Within PET-OMAD-S (machine-learned potential), δ′-NbN (P63/mmc) is found to have an energy relative to the rock-salt phase of -154.2 meV per atom.
monoclinic IrNiPt2Si4 (#6) was studied in PET-OMat-S (machine-learned potential), where its enthalpy of formation equals -0.64 eV per atom.
Within DFT (PBE), RuIrSi4 (R-3m) is found to have a density of states within about 0.2 eV of the Fermi energy of 0.404 states/eV per atom.
monoclinic C5Nb3Ta2 (#12) was studied in r2SCAN meta-GGA, where its volume per atom equals 11.2 Å3/atom.
Within optB88-vdW, a two-dimensional (2D) nanosheet of GeHfSiTe8Zr (uniaxial strain of -1% parallel to the shortest primitive vector) is found to have a conduction band minimum below the vacuum level of 3.44 eV.
In4Te2SeS (Fmm2) (at 4 GPa) was studied in DFT (PBE), where its volume per atom equals 26.8 Å3/atom.
Within r2SCAN meta-GGA, a two-dimensional (2D) nanosheet of MoSSe (strained +3% along both in-plane axes) is found to have an energy difference ΔE with respect to the unstrained lattice of 25.08 meV per atom and a mean in-plane stress (σ_xx + σ_yy)/2 (negative in compression) of 4.271 N/m.
Within GFN1-xTB (tight binding), InN ([11-20], [0001] shear strain component = +2.25%) is found to have a lowest q = 0 optical phonon frequency ν_opt (minus sign if imaginary) of 67.77 cm-1.